Computed values

We ran r2SCAN on AsRhS (Pmn2_1) and found that its formation energy per atom is -0.71 eV/atom.

We ran r2SCAN+U on Na2O3U (C2/m) and found that its fully spin-polarised energy range at the top of the valence band is 2.79 eV and its conduction band edge splitting ΔE_c between spin channels is 0.66 eV.

We ran r2SCAN+rVV10 on AsPSn2Sr2 (P4mm) and found that its small-sphere absorption in water over the 400–700 nm range is 22 μm²/μm³ and its small-sphere absorption in water over the 700–1350 nm range is 11 μm²/μm³.

When MnNi6W (P4/mmm) is calculated with r2SCAN with spin–orbit coupling, the magneto-crystalline anisotropy energy density K_MCA is -0.86 MJ/m³ and the magneto-crystalline anisotropy energy E_MCA is -0.49 meV per magnetic atom.

We ran r2SCAN shifted to the HSE06 gap on Ba3Bi2F12 (P1) and found that its refractive index for 589 nm light polarised at an angle of 47° to the b-axis is 1.63, its index of refraction at 21° to the a-axis for a wavelength of 589 nm is 1.65 and its refractive index n for 589 nm light polarised at 7° to the c axis is 1.66.

We ran r2SCAN on melilite-type Be2Nd2O7Si and found that its electric field gradient V_zz at Be is -0.47 ×10²¹ V/m², its EFG asymmetry parameter η at the Be site is 0.56, its magnitude of C_Q(Be) is 0.604 MHz, its frequency of the uppermost Be NQR line is 0.318 MHz, its electric field gradient V_zz at Si is 1.00 ×10²¹ V/m² and its EFG asymmetry parameter η at the Si site is 0.00.

When GaLaPt (P-6m2) is calculated with r2SCAN, the La-5d N(E_F) per eV per La atom is 0.54, the La-4f N(E_F) per eV per La atom is 0.11, the Pt-5d N(E_F) per eV per Pt atom is 0.24, the Ga-4s N(E_F) per eV per Ga atom is 0.054 and the Ga-4p N(E_F) per eV per Ga atom is 0.72.

We ran r2SCAN on HgK2O4Pb (P2/m) and found that its average volume of potassium atoms by Bader partitioning is 18.2 Å^3, its average volume of lead atoms by Bader partitioning is 14.8 Å^3, its average volume of mercury atoms by Bader partitioning is 19.2 Å^3 and its average volume of oxygen atoms by Bader partitioning is 14.2 Å^3.

When Al3AuY3 (C2/m) is calculated with r2SCAN, the elastic stiffness constant C46 is 3.4 GPa.

We ran r2SCAN on Ga9In2Mg (P4/mmm) and found that its In 5s orbital occupancy per atom is 1.2, its barycentre of the filled part of the In 5s band referenced to the Fermi energy is -4.43 eV, its In 5p orbital occupancy per atom is 1.6, its barycentre of the filled part of the In 5p band referenced to the Fermi energy is -3.97 eV, its Ga 4s orbital occupancy per atom is 1.2 and its barycentre of the filled part of the Ga 4s band referenced to the Fermi energy is -5.54 eV.

We ran r2SCAN on CLu3Sn (Pm-3m) and found that its average Lu Bader charge is 1.50 e, its average Sn Bader charge is -2.16 e and its average C Bader charge is -2.35 e.

When AlPdTe2 (R3m) is calculated with r2SCAN+rVV10, the small-sphere absorption in water over the 400–700 nm range is 11 μm²/μm³ and the small-sphere absorption in water over the 700–1350 nm range is 13 μm²/μm³.